formula & space group & functional & remark & ΔE (vs. I-43d phase) [meV per atom] \\
\hline
γ-tritin tetranitride & - & SCAN & doubtful: it includes the strain energy of another functional's geometry & -138.6 \\
gamma-trisilicon tetranitride & Fd-3m & PET-OMAD-S (machine-learned potential) & - & -7.13 \\